Calculations on the (10-10) surface of V3Mo3Si2 (space group R32) (9.7 Å film) with r2SCAN+D3(BJ) yield a surface energy per unit area of 3.53 J/m2.